The complex formed by F replacing O and an O-site vacancy in hafnium dioxide (Pca21) (at the lowest point of the migration energy curve) was studied in r²SCAN (remark: the pair may not be bound; a rival form or path lies close; not checked against measurements), where its relaxation volume (charge +3, Fermi level at the valence band top) equals 2.2 Å³ and its relaxation volume (charge +3, Fermi level at the conduction band bottom) equals 7.6 Å³.

Mo migration by the vacancy mechanism in MoSi2 (I4/mmm) (self-diffusion) was studied in r²SCAN (remark: a structure wasn't relaxed in its final electronic state), where its relaxation volume (in the lowest state) equals -2.9 Å³ and its relaxation volume (at the transition state) equals 7.9 Å³.

Within DD-r2SCAN, the complex formed by substitutional B and substitutional Zn in silicon (most favourable atomic arrangement for each defect charge) is found to have a relaxation volume (charge -1, Fermi level at the valence band top) of -8.3 Å³, a relaxation volume (charge -1, Fermi level at the conduction band bottom) of -5.5 Å³, a slope of the formation energy with tensile biaxial strain in the (001) plane (charge -1, Fermi level at the valence band top) of 65 meV/%, a slope of the formation energy with tensile strain under uniaxial stress along [110] (charge -1, Fermi level at the valence band top, minimum over orientations) of 12 meV/% and a slope of the formation energy with tensile strain under uniaxial stress along [110] (charge -1, Fermi level at the valence band top, maximum over orientations) of 49 meV/%.

Within GGA-PBEsol, Zn in an interstitial position in aluminum nitride (at the lowest point of the migration energy curve) (remark: a rival form or path lies close; not checked against measurements) is found to have a relaxation volume (charge 0) of 17.4 Å³.

Within r²SCAN, Cd on In's site in bixbyite In2O3 (Ia-3) (in its lowest form at each charge) (remark: not checked against measurements) is found to have a relaxation volume (charge 0) of 2.5 Å³.

Within r²SCAN, an As interstitial in gallium(III) arsenide (most favourable atomic arrangement for each defect charge) is found to have a relaxation volume (charge 0) of 27.0 Å³, a slope of the formation energy with tensile biaxial strain in the (001) plane (charge 0, minimum over orientations) of -152 meV/%, a slope of the formation energy with tensile biaxial strain in the (001) plane (charge 0, maximum over orientations) of -116 meV/%, a slope of the formation energy with tensile strain under uniaxial stress along [110] (charge 0, minimum over orientations) of -110 meV/% and a slope of the formation energy with tensile strain under uniaxial stress along [110] (charge 0, maximum over orientations) of -4 meV/%.

The complex formed by F replacing O and N replacing O in rutile stannic oxide (most favourable atomic arrangement for each defect charge) was studied in DD-r2SCAN (remark: not checked against measurements), where its relaxation volume (charge 0) equals 3.4 Å³, its slope of the formation energy with tensile biaxial strain in the (001) plane (charge 0) equals -51 meV/% and its slope of the formation energy with tensile strain under uniaxial stress along [100] (charge 0) equals -10 meV/%.

Within DD-r2SCAN, the complex formed by antisite P on the In sublattice and an In-site vacancy in indium(III) phosphide (most favourable atomic arrangement for each defect charge) is found to have a relaxation volume (charge -1, Fermi level at the valence band top) of -37.2 Å³, a relaxation volume (charge -1, Fermi level at the conduction band bottom) of -51.2 Å³, a slope of the formation energy with tensile biaxial strain in the (001) plane (charge -1, Fermi level at the valence band top, minimum over orientations) of 111 meV/%, a slope of the formation energy with tensile biaxial strain in the (001) plane (charge -1, Fermi level at the valence band top, maximum over orientations) of 170 meV/%, a slope of the formation energy with tensile strain under uniaxial stress along [110] (charge -1, Fermi level at the valence band top, minimum over orientations) of 36 meV/% and a slope of the formation energy with tensile strain under uniaxial stress along [110] (charge -1, Fermi level at the valence band top, maximum over orientations) of 85 meV/%.

Within r²SCAN, C in an interstitial position in tantalum disilicide (P6222) is found to have a relaxation volume (243-site supercell) of 12.0 Å³, a distance from the defect atom to the nearest Si atom of 1.77 Å and a Bader charge of the C defect atom of -2.49 e.

Cl on O's site in Cu2O (Pn-3m) (in its lowest form at each charge) was studied in r²SCAN (remark: not checked against measurements), where its relaxation volume (charge +1, Fermi level at the valence band top) equals 17.1 Å³, its relaxation volume (charge +1, Fermi level at the conduction band bottom) equals 20.0 Å³, its slope of the formation energy with tensile biaxial strain in the (001) plane (charge +1, Fermi level at the valence band top) equals -34 meV/% and its slope of the formation energy with tensile strain under uniaxial stress along [110] (charge +1, Fermi level at the valence band top) equals -7 meV/%.

Within r²SCAN, Mo in an interstitial position in gallium(III) nitride (most favourable atomic arrangement for each defect charge) (remark: not checked against measurements) is found to have a relaxation volume (charge +3, Fermi level at the valence band top) of 20.0 Å³, a relaxation volume (charge +3, Fermi level at the conduction band bottom) of 37.2 Å³, a slope of the formation energy with tensile biaxial strain in the (001) plane (charge +3, Fermi level at the valence band top) of -498 meV/%, a slope of the formation energy with tensile strain under uniaxial stress along [100] (charge +3, Fermi level at the valence band top, minimum over orientations) of -177 meV/% and a slope of the formation energy with tensile strain under uniaxial stress along [100] (charge +3, Fermi level at the valence band top, maximum over orientations) of -164 meV/%.

Within DD-r2SCAN, Li on Zn's site next to interstitial H in InGaZnO4 (P2/m) (with its cations ordered, in its lowest form at each charge) (remark: not checked against measurements) is found to have a relaxation volume (charge 0) of -0.2 Å³, a slope of the formation energy with tensile biaxial strain in the (001) plane (charge 0) of 27 meV/% and a slope of the formation energy with tensile strain under uniaxial stress along [100] (charge 0) of 2 meV/%.

B in an interstitial position in zircon (ZrSiO4) (at the lowest point of the migration energy curve) was studied in r²SCAN (remark: not checked against measurements), where its relaxation volume (charge +3, Fermi level at the valence band top) equals 5.3 Å³ and its relaxation volume (charge +3, Fermi level at the conduction band bottom) equals 18.5 Å³.

Within r²SCAN, Pd on Al's site in Pd2Al3 (P-3m1) (the 2d Al site) is found to have a relaxation volume (180-site supercell) of 1.5 Å³, a distance from the defect atom to the nearest Al atom of 2.65 Å, a displacement of the Pd defect atom from the center of its site of 0.07 Å and a Bader charge of the Pd defect atom of -0.89 e.

Ti replacing Al in theta-copper dialuminide was studied in r²SCAN (remark: not checked against measurements), where its relaxation volume equals 0.3 Å³, its slope of the formation energy with tensile biaxial strain in the (001) plane equals 12 meV/% and its slope of the formation energy with tensile strain under uniaxial stress along [100] equals 4 meV/%.

Within r²SCAN, interstitial Pd in CoSi2 (Fm-3m) is found to have a relaxation volume (192-site supercell) of 11.1 Å³, a distance from the defect atom to the nearest Si atom of 2.50 Å and a Bader charge of the Pd defect atom of -0.59 e.

The complex formed by substitutional W and a monovacancy in aluminum (at the lowest point of the migration energy curve) was studied in RPBE (remark: the same calculation in PBEsol missed its lab check), where its relaxation volume equals -11.3 Å³.

Within HSE, O on N's site next to O on N's site in BN (F-43m) (in its lowest form at each charge) (remark: the pair may not be bound; not checked against measurements) is found to have a relaxation volume (charge +2, Fermi level at the valence band top) of 1.3 Å³, a relaxation volume (charge +2, Fermi level at the conduction band bottom) of 2.4 Å³, a slope of the formation energy with tensile biaxial strain in the (001) plane (charge +2, Fermi level at the valence band top, minimum over orientations) of -54 meV/%, a slope of the formation energy with tensile biaxial strain in the (001) plane (charge +2, Fermi level at the valence band top, maximum over orientations) of -52 meV/%, a slope of the formation energy with tensile strain under uniaxial stress along [110] (charge +2, Fermi level at the valence band top, minimum over orientations) of -32 meV/% and a slope of the formation energy with tensile strain under uniaxial stress along [110] (charge +2, Fermi level at the valence band top, maximum over orientations) of -22 meV/%.

Within DD-r2SCAN, F replacing O in bromellite (beryllia) (most favourable atomic arrangement for each defect charge) (remark: not checked against measurements) is found to have a relaxation volume (charge -1, Fermi level at the valence band top) of 8.8 Å³, a relaxation volume (charge -1, Fermi level at the conduction band bottom) of 0.7 Å³, a slope of the formation energy with tensile biaxial strain in the (001) plane (charge -1, Fermi level at the valence band top) of -124 meV/%, a slope of the formation energy with tensile strain under uniaxial stress along [100] (charge -1, Fermi level at the valence band top, minimum over orientations) of -52 meV/% and a slope of the formation energy with tensile strain under uniaxial stress along [100] (charge -1, Fermi level at the valence band top, maximum over orientations) of -35 meV/%.

Mg replacing Al in theta-aluminium oxide (most favourable atomic arrangement for each defect charge) was studied in HSEsol (remark: not checked against measurements), where its relaxation volume (charge +1, Fermi level at the valence band top) equals 6.9 Å³ and its relaxation volume (charge +1, Fermi level at the conduction band bottom) equals 14.1 Å³.

Within r²SCAN, Zn on Mo's site in Mo (Im-3m) (remark: the same calculation in PBEsol missed its lab check) is found to have a relaxation volume of -1.8 Å³, a slope of the formation energy with tensile biaxial strain in the (110) plane of 34 meV/% and a slope of the formation energy with tensile strain under uniaxial stress along [100] of 16 meV/%.

Within HSE, Cr in an interstitial position in HZO (Pc) (chemically ordered alloy, most stable configuration on the diffusion path) (remark: a rival form or path lies close; not checked against measurements) is found to have a relaxation volume (charge +3, Fermi level at the valence band top) of 20.4 Å³ and a relaxation volume (charge +3, Fermi level at the conduction band bottom) of 25.6 Å³.

Within DD-r2SCAN, Cu replacing Zr in monoclinic zirconium oxide (P21/c) (most favourable atomic arrangement for each defect charge) (remark: the spin is unsure; not checked against measurements) is found to have a relaxation volume (charge -1, Fermi level at the valence band top) of -1.8 Å³, a relaxation volume (charge -1, Fermi level at the conduction band bottom) of -2.1 Å³, a slope of the formation energy with tensile biaxial strain in the (001) plane (charge -1, Fermi level at the valence band top) of -16 meV/% and a slope of the formation energy with tensile strain under uniaxial stress along [100] (charge -1, Fermi level at the valence band top) of 7 meV/%.

Within DD-r2SCAN, a vacancy of Ge next to interstitial O in diamond-cubic Ge (Fd-3m) (in its lowest form at each charge) is found to have a relaxation volume (charge -1, Fermi level at the valence band top) of -10.7 Å³, a relaxation volume (charge -1, Fermi level at the conduction band bottom) of -18.5 Å³, a slope of the formation energy with tensile biaxial strain in the (001) plane (charge -1, Fermi level at the valence band top, minimum over orientations) of -3 meV/%, a slope of the formation energy with tensile biaxial strain in the (001) plane (charge -1, Fermi level at the valence band top, maximum over orientations) of 199 meV/%, a slope of the formation energy with tensile strain under uniaxial stress along [110] (charge -1, Fermi level at the valence band top, minimum over orientations) of -1 meV/% and a slope of the formation energy with tensile strain under uniaxial stress along [110] (charge -1, Fermi level at the valence band top, maximum over orientations) of 136 meV/%.

Interstitial H in NbN (P-6m2) (most stable site, H next to 3 Nb and 6 N) was studied in r²SCAN (remark: rough, from a coarse k-mesh), where its relaxation volume equals 2.6 Å³.

Within DD-r2SCAN, the complex formed by H in an interstitial position and H in an interstitial position in zinc-blende SiGe (ordered alloy, ground-state structure in each charge state) (remark: not checked against measurements) is found to have a relaxation volume (charge 0) of 5.4 Å³, a slope of the formation energy with tensile biaxial strain in the (001) plane (charge 0, minimum over orientations) of -42 meV/%, a slope of the formation energy with tensile biaxial strain in the (001) plane (charge 0, maximum over orientations) of -36 meV/%, a slope of the formation energy with tensile strain under uniaxial stress along [110] (charge 0, minimum over orientations) of -20 meV/% and a slope of the formation energy with tensile strain under uniaxial stress along [110] (charge 0, maximum over orientations) of -17 meV/%.

Within DD-r2SCAN, interstitial O in hexagonal La2O3 (P-3m1) (in its lowest form at each charge) (remark: not checked against measurements) is found to have a relaxation volume (charge 0) of 14.4 Å³, a slope of the formation energy with tensile biaxial strain in the (001) plane (charge 0) of -95 meV/%, a slope of the formation energy with tensile strain under uniaxial stress along [100] (charge 0, minimum over orientations) of -52 meV/% and a slope of the formation energy with tensile strain under uniaxial stress along [100] (charge 0, maximum over orientations) of -2 meV/%.

Interstitial Ga in 4H-SiC (P63mc) (in the lowest form on its migration path) was studied in HSE (remark: a rival form or path lies close; not checked against measurements), where its relaxation volume (charge +1, Fermi level at the valence band top) equals 14.9 Å³ and its relaxation volume (charge +1, Fermi level at the conduction band bottom) equals 15.3 Å³.

Fe in an interstitial position in beta-silicon nitride (at the lowest point of the migration energy curve) was studied in HSE (remark: not checked against measurements), where its relaxation volume (charge 0) equals 1.3 Å³.

Substitutional Li in iridium was studied in RPBE (remark: the same calculation in PBEsol missed its lab check), where its relaxation volume equals -2.5 Å³, its slope of the formation energy with tensile biaxial strain in the (111) plane equals 79 meV/% and its slope of the formation energy with tensile strain under uniaxial stress along [100] equals 23 meV/%.

Nb replacing Ga in β-gallia (most favourable atomic arrangement for each defect charge) was studied in DD-r2SCAN (remark: not checked against measurements), where its relaxation volume (charge +2, Fermi level at the valence band top) equals 5.9 Å³, its relaxation volume (charge +2, Fermi level at the conduction band bottom) equals 20.3 Å³, its slope of the formation energy with tensile biaxial strain in the (001) plane (charge +2, Fermi level at the valence band top) equals -71 meV/% and its slope of the formation energy with tensile strain under uniaxial stress along [100] (charge +2, Fermi level at the valence band top) equals 4 meV/%.

Substitutional Sn in ferrite (iron) was studied in GGA-PBEsol (remark: the same calculation in RPBE missed its lab check), where its relaxation volume equals 8.7 Å³, its slope of the formation energy with tensile biaxial strain in the (110) plane equals -151 meV/% and its slope of the formation energy with tensile strain under uniaxial stress along [100] equals -37 meV/%.